- otherwise H-terminated Si(001)-2×1, gain peak (mostly the symmetric Si-H stretch of SiH2 bonded to Cl and Sn) in the infrared difference spectrum (after less before, reacting groups only, field normal to the surface, 20 cm-1 line width) of the step SiH2Cl2(g) → SiH2Cl* + Cl* (at the two atoms of one dimer (bare Si and bare Sn)), cell area 2.4 nm²: r2SCAN+rVV10 (remark: the product may have lower forms) wave number (harmonic) 2209 cm^-1
- elementary step SiH2N(C(CH3)(NCH3))(CH3)* → SiHN(C(CH3)(NCH3))(CH3)* + H* on the (0001) surface of cobalt: optB88-vdW//rev-vdW-DF2 (remark: the same calculation in rev-vdW-DF2 missed its lab check) activation barrier relative to the adsorbed reactant 0.21 eV
- the aqueous cleavage of the Si-N bond of SiF2-NH in the ring SiF2NH(SiH2NH)2 (a cluster model of silicon nitride) by HF with H3O⁺, 3 further explicit waters, etchant at 1 mol/L, its parts already together, associative path: PBE0-D3(BJ)/SMD//B3LYP-D4 (remark: this method missed its lab check) Gibbs energy change ΔG for forming the prereaction complex from the separated reactants at 25 °C 26.8 kJ mol⁻¹, G(first intermediate, adduct) − G(separated reactants) at 25 °C 13.4 kJ mol⁻¹, Gibbs free energy of TS2 (2 H transfers) relative to the separated reactants at 25 °C 24.7 kJ mol⁻¹, second-intermediate free energy referenced to the free reactants (adduct, 25 °C) -12.4 kJ mol⁻¹, G_rel of the 3rd TS (Si-N bond-breaking step, T = 25 °C, zero at isolated reactants) -1.9 kJ mol⁻¹, Gibbs free energy of the product complex relative to the separated reactants at 25 °C -76.5 kJ mol⁻¹
- reaction SiH3Cl* → SiH3* + Cl* on Si-terminated ZrSi2(021) (axes c < a < b): r2SCAN+rVV10//rev-vdW-DF2 (remark: not checked against measurements) ΔE_r (each adsorbed species calculated separately) -1.72 eV
- anatase TiO2 with 2 Ga for Ti and 2 interstitial Li in 8 formula units, lowest arrangement found, stress-free, space group P-1: r2SCAN+rVV10 (remark: not checked against measurements) mean bond distance around Ti 1.954 Å, effective number of neighbours coordinating titanium 6, mean bond distance around Ga 1.976 Å, effective number of neighbours coordinating gallium 6, mean bond distance around Li 1.919 Å, effective number of neighbours coordinating lithium 4.1
- wurtzite-structure AlN with 29.2% of its cation sites occupied by Sc, stress-free, one Al34Sc14N48 SQS, most favourable unconstrained ferroelectric reversal path identified in a cell of 48 f.u.: r2SCAN+rVV10 V_TS per cation 22.96 Å^3, c/a ratio at the transition state 1.527, calculated energy band gap (at the transition state) 3.22 eV
- ZrO2 [Pca21], P on O's site, on the 4a site with 3 Zr + 1 O neighbours at a mean 2.23 Å: G₀W₀@r2SCAN + r2SCAN relaxation energies (remark: the host's gap may be too narrow; not converged with the cell's size; not checked against measurements) (3+/+) defect level above the top of the valence band 2.89 eV, (+/-) defect level above the top of the valence band 3.28 eV
- gaseous FCN, name: cyanogen fluoride: binary-encounter-Bethe (BEB) theory on Hartree-Fock orbitals with an ωB97M-V threshold (remark: not checked against measurements) incident electron energy at maximum ionization cross section 100 eV
- [Ag(CN)4]³⁻ trianion in the aqueous phase, tetrahedral, singlet, ligand bound by 4 C; ligand, in any protonation state: cyanide: B3LYP-D4/C-PCM with no outer waters Ag–ligand bond length (C donor) 2.259 Å
- tetragonal SnO, interstitial Ta: r2SCAN+rVV10 with HSE06 band edges (remark: a lower state may be missing; this method missed its lab check) q_min (lowest stable charge state) 0.00 e
- the gas-phase dissociative ionization e⁻ + Ru(CO)3(py) → Ru(CO)3 + pyridine⁺ + 2 e⁻, py: pyridine: B2GP-PLYP-D3(BJ)//ωB97X-D3(BJ) (remark: not checked against measurements) 0 K thermochemical threshold energy 10.95 eV
- gas-phase ligand-exchange intermediate (reactants B(CH3)3 + AlH3, products BH(CH3)2 + AlH2(CH3)), spin multiplicity 1, containing both the breaking and the forming bonds: r2SCAN-D4//ωB97X-D3(BJ) (remark: not checked against measurements) ΔH_298 with respect to the isolated reactants -82.3 kJ mol⁻¹
- TiSi2 [No. 70], unsupported 1.07-nm-thick nanosheet with (001) faces, made, a < b < c, 5 atomic layers thick, T = 300 K, transport along [100]: RPBE on rescaled r2SCAN geometries (remark: not checked against measurements; functionals differ widely on its moments) width-normalized ballistic conductance 6.44 G₀/nm, ballistic conductance per unit area 0.464 ×10¹⁵ S/m², ballistic conductance per unit area normalised by its bulk value 0.701, (σ/τ)/(σ/τ)_bulk at equal constant τ 0.450
- m-HfO2, Mo at the Hf position, μ_tot(q = -3) = 1 μB, μ_tot(q = -4) = 0 μB, q = -3 in a metastable atomic configuration: HSE06 hybrid DFT (remark: one charge is never the lowest (negative U); the host also self-traps holes; such values missed their lab check) full width at half maximum of the emission band at 0 K for hole capture at charge -4 0.47 eV
- Mo-site Zr in free-standing 2H-MoS2 single layer: r2SCAN+rVV10 + SOC (remark: such values missed their lab check) (-/2-) defect level above the top of the valence band 1.65 eV, (-/2-) defect level below the bottom of the conduction band 0.08 eV, (-1/-2) charge transition level relative to the vacuum level -4.47 eV
- interstitial C near the interface of SiO2 on the polar faces of 4H-SiC, 0.7 Å into the 4H-SiC from interface 2, the C face, (000-1), of 4H-SiC against SiO2, bonded to 1 C + 3 Si at charge +2, bonded to 1 C + 1 H + 2 Si at charge -2: TASK (remark: one site in one model; one charge is only metastable; the defect moves or rebonds away from this site; its depth differs with its charge; the same calculation in HSE06 missed its lab check) Fermi level above the 4H-SiC VBM at which charge states -1 and -2 have equal formation energy 3.37 eV
- clean (111) surface of rhodium, surface Rh atom (bonded to 9 Rh, and to O of the adsorbate; 0.1 Å above the adsorbate-free surface's top heavy atom) beside intact adsorbed MeOH, surface coverage 1.01 nm⁻²: r2SCAN ΔSCF on r2SCAN+rVV10 geometries Rh 3d5/2 core-level binding energy (CLBE, Fermi-level reference, aligned to one measured peak) 307.05 eV, Rh 3d5/2 CLS relative to the substrate component -0.17 eV, Rh 3d5/2 initial-state shift vs. the substrate line -0.24 eV, relaxation contribution to the Rh 3d5/2 chemical shift with respect to the substrate peak 0.07 eV
- SiBr2I2* → SiBrI2* + Br* on the Si-terminated tetragonal WSi2(112) surface: RPBE//rev-vdW-DF2 E_TS relative to the gas-phase reactant 0.09 eV
- isolated system of one neutral neon atom and one neutral zinc atom, lowest state found, referenced to the free atoms: scalar-relativistic r2SCAN (remark: not checked against measurements) interatomic potential at 2.8 Å 0.072 eV, interatomic potential at 3 Å 0.035 eV
- lone Ru adatom at an A step (square microfacet) of Ru(0001), with Sb at every third step-edge site: transition-state theory on r2SCAN+rVV10 with PBEsol's prefactor (remark: this method missed its lab check on barriers; the adatom is metastable, as it's lower once it enters or rearranges the surface; functionals disagree on its spin; the slab's magnetism may be an artefact; the added element's arrangement is assumed) downhill hop rate across the step edge, per path, 25 °C 0.28 s⁻¹, downhill hop rate across the step edge, per path, 100 °C 120 s⁻¹, downhill hop rate across the step edge, per path, 250 °C 130000 s⁻¹, downhill hop rate across the step edge, per path, 400 °C 6.2e+06 s⁻¹
- hexagonal GaN, As at the Ga position, charge +1, spin 1/2, about C3v symmetry, nucleus: Ga with 4 N at 1.95 Å, 3.03 Å from the atom with the most spin: HSE06 hybrid DFT (remark: this charge is never the stable one; the isotropic part lacks core polarization) principal value of A(⁶⁹Ga) closest to zero -9.29 MHz, gallium-69 hyperfine parameter along the principal axis of second-strongest coupling -11.0 MHz, largest-magnitude principal value of the ⁶⁹Ga hyperfine tensor -11.0 MHz
- amorphous Ta2O5 with 4.7 OH per nm², MoO2Br2 adsorbed, 1.27 nm² cell: r2SCAN+rVV10 (remark: not checked against measurements; includes a surface proton's move; one patch of a glass that a learned potential made; the slab has a lower form) non-dissociative adsorption energy (negative if bound) -1.57 eV
- amorphous mixed oxide of indium, gallium and zinc in the atomic proportions 10:1:1, In atom (bonded to 5 O; to 6 O without the defect; 2.90 Å from the defect) at interstitial H (charge -1; as H on metal; nearest metals In at 1.8 Å, In at 2.1 Å, In at 2.9 Å, In at 2.9 Å and In at 3.2 Å): LAK on r2SCAN geometries (remark: such values missed their lab check, which had only other elements; a learned potential made the glass; usually not the lowest form at this charge) ¹¹⁵In quadrupolar coupling constant C_Q -296 MHz
- gaseous Hf(OMe)3(SMe), name: (methanethiolato)trimethoxohafnium: r2SCAN-D4//ωB97X-D3(BJ) (remark: not checked against measurements) ionization energy without geometry relaxation 8.08 eV, adiabatic IP 7.83 eV
- aqueous cleavage of the Ge-O bond of GeF3-OSiH3 (a cluster model of SiGe's oxide) by H2O2 (keeping its O-O bond), 3 added explicit waters, c(etchant) = 1 mol/L, along the associative path: ωB97M-V/C-PCM//B3LYP-D4 (remark: this method missed its lab check; in ωB97M-V/SMD it lies below a neighboring minimum, so is no barrier from that side) TS3 free energy referenced to the free reactants (H transfer, 25 °C) -11.1 kJ mol⁻¹
- the reaction Al(N(CH3)2)2(Me-amd)* → Al(N(CH3)2)(Me-amd)* + N(CH3)2* on Al-terminated θ-CuAl2(001), Me-amd: N,N'-dimethylacetamidinate: rev-vdW-DF2 (remark: this method puts whole depositions too far uphill) ΔE_r (each adsorbed species calculated separately) 0.16 eV
- bare amorphous InGaZnO4, intact adsorbed AlMe3, coverage 0.86 per nm²: r2SCAN on r2SCAN+rVV10 geometries (remark: one small patch, and a learned potential made the glass; at best metastable, as a reacted form is lower) adsorbate-induced vacuum level shift relative to the adsorbate-free surface -0.40 eV
- the reaction MoO(NH)* → Mo(OH)N* on Mo/N-terminated β-Mo2N(001): RPBE//rev-vdW-DF2 activation barrier relative to the adsorbed reactant 2.72 eV
- gas-phase ion-pair formation e⁻ + SnCpCl3 → SnCpCl2⁺ + Cl⁻ + e⁻: r2SCAN-D4//ωB97X-D3(BJ) (remark: not checked against measurements) 0 K thermochemical threshold energy 7.35 eV
- OH-terminated a-SiO2 with 2.8 HCl/nm² adsorbed (rearranged structure), removal of one surface atom as H2O(g), 1.45 nm² surface cell: rev-vdW-DF2//r2SCAN+rVV10 (remark: not checked against measurements; a rebuilt layer, which a real surface needn't reach; an upper bound; one patch of a glass that a learned potential made) lowest removal energy found among the sites, with any ligands supplied by the surface 1.05 eV
- gas-phase reaction V(iBu)Cl3 → VCl3 + iBu: CCSD(T)//PBE0-D3(BJ) (remark: the program warned about an electronic state) enthalpy of bond dissociation at 298 K 208.5 kJ mol⁻¹
- splitting of surface-bound SiH2OCH(CH2N(CH3)2)(CH3) into surface-bound SiHOCH(CH2N(CH3)2)(CH3) and one H adatom on the NiSi2(111) slab terminated by silicon: RPBE//rev-vdW-DF2 (remark: not checked against measurements) ΔE_r (each adsorbed species calculated separately) 0.21 eV